Calculated properties

CH₂CH₂OH adsorbed on Rh(111) precovered with 1.3 hfac per nm² (1.57 nm² cell, hfac: hexafluoroacetylacetonate) was studied in rev-vdW-DF2 (remark: this method missed its lab check on clean surfaces; the clean surface's cell may differ in width), where its change in adsorption energy relative to the clean surface (positive = weaker binding) equals -0.36 eV.

Within rev-vdW-DF2, CH3O adsorbed on Ir(111) precovered with 1.9 (Cp) per nm² (1.61 nm² cell) (remark: this method missed its lab check on clean surfaces; the layer has a lower arrangement that the search missed; the clean surface's cell may differ in width) is found to have a change in adsorption energy relative to the clean surface (positive = weaker binding) of -0.04 eV.